{"compound": "a free-standing (100) film of 6 cation layers cut from polar orthorhombic (Pca21) Hf0.5Zr0.5O2", "system": "polar axis c, Hf and Zr in alternate planes, with 4 H2O taken up on each face per 26 Å² cell", "method": "HSE06 on r²SCAN+rVV10 geometries", "remark": "not checked against measurements", "ΔE vs. bulk m-phase (P21/c) and free H₂O at 0 K [meV per cation]": -123.0, "E_rel of the parent crystal (reference: bulk monoclinic P21/c) [meV per cation]": 66.5}
{"compound": "t-HfO₂ (100) slab in vacuum (P42/nmc, 8 cation layers)", "system": "Miller indices referred to a 3.6 × 3.6 × 5.2 Å cell, 1 H₂O adsorbed per 37 Å² surface cell on each side", "method": "r²SCAN+rVV10", "remark": "not checked against measurements; it may have no barrier to the lower form; only metastable", "ΔE vs. bulk m-phase (P21/c) and free H₂O at 0 K [meV per cation]": 397.9, "relative energy (vs. this slab's lowest-energy structure found) [meV per cation]": 25}
{"compound": "unsupported 3-cation-layer ZrO₂ (-111) slab cleaved from the monoclinic P21/c phase", "system": "H₂O uptake: 4 per 44 Å² per face", "method": "r²SCAN+rVV10", "remark": "not checked against measurements", "ΔE vs. bulk m-phase (P21/c) and free H₂O at 0 K [meV per cation]": -181.8}